DFT results

Boltzmann equation in r2SCAN+rVV10 predicts that YInSe2 (space group R-3m) has a mean phonon Γ/ω at 300 K (r2SCAN BTE) of 9.54 %. r²SCAN predicts that the (101̄0) surface plane of LaSiO₃F (space group P6̄2c) has a surface energy per unit area of 0.94 J/m2. r2SCAN+rVV10 predicts that Cu₂YSi₂ (space group I4/mmm) has a ΔHf of -0.65 eV atom⁻¹. r²SCAN predicts that GaBiO₃ (space group Pcca) has a G of 44 GPa and a modulus of elasticity of 114 GPa. r²SCAN gives the (110) surface of La6Ga11TaO28 (space group C2) a surface energy per unit area of 1.16 J/m2. AMSET (on r2SCAN's bands) predicts that Mo₂ScKO₈ (space group P3̄m1) has an electron mobility (μe) in the PD of 7.2 cm2/V·s and a hole mobility in the photodiode of 2.8 cm2/V·s. r²SCAN gives Ga₃Fe₂Mn (space group Cmmm) an atomic volume of 13.2 Å3/atom. r2SCAN with the coupling to phonons gives Ga₂Y₆N (space group Fm3̄m) a γ (r2SCAN, with SOC correction if any) of 18.72 mJ/(mol K²). r²SCAN gives the (201) surface of Y2AlGe3 (space group Pnma) a surface energy per unit area of 0.92 J/m2. r²SCAN predicts that Ru₃Sc₃BP₂ (space group P6̄2m) has a magnetic moment of 0.00 μ_B/atom. r²SCAN gives Sc₂SiSe (space group Cmcm) (remark: without scattering by electrons; metallic, and in good metals electrons carry most of the heat; the lattice part leaves out scattering by electrons, so may be too high) a BTE-calculated LTC along the a axis at 300 K using r2SCAN of 18.21 W/m·K, a lattice contribution to the thermal conductivity along b at 300 K (Boltzmann transport, r2SCAN meta-GGA) of 5.54 W/m·K, a lattice thermal conductivity κL in the c direction at 300 K from the phonon BTE with the r2SCAN functional of 19.10 W/m·K, a direction-averaged phonon thermal conductivity of the isotopically pure crystal at 300 K from the Boltzmann transport equation with r2SCAN of 14.98 W/m·K and a highest principal lattice thermal conductivity (LTC) at 300 K from an r2SCAN phonon BTE calculation of 19.10 W/m·K. r2SCAN's bands fitted to HSE06's (with spin-orbit coupling) gives InS (space group P6₃/mmc) an energy gap Eg of the band structure used, at the HSE06+SOC level of 1.63 eV. r²SCAN predicts that SnPtO₄ (space group P2/m) (temperature: 300) has a highest principal lattice thermal conductivity (LTC) at 300 K from an r2SCAN phonon BTE calculation of 43.26 W/m·K, a direction-averaged phonon thermal conductivity of the isotopically pure crystal at 300 K from the Boltzmann transport equation with r2SCAN of 29.22 W/m·K, a τ_4ph⁻¹/τ_tot⁻¹ for heat-carrying modes (r2SCAN-BTE, T = 300 K) of 16.7 %, a phonon mean free path at which the normalized cumulative κL reaches 0.5 (BTE with r2SCAN, T = 300 K) of 55.8 nm, a BTE-calculated LTC along the a axis at 300 K using r2SCAN of 20.33 W/m·K and a lattice contribution to the thermal conductivity along b at 300 K (Boltzmann transport, r2SCAN meta-GGA) of 43.26 W/m·K. r²SCAN predicts that ullmannite-type NiSbSe has a G of 53 GPa and a modulus of elasticity of 135 GPa. HSE06, with r2SCAN's spin-orbit correction gives SnCaO₃ (space group Pnma) a computed photodiode Eg of 4.19 eV. PBEsol with the coupling to phonons predicts that AgCu₄Zr (space group F4̄3m) has a Sommerfeld coefficient of 14.37 mJ/(mol K²).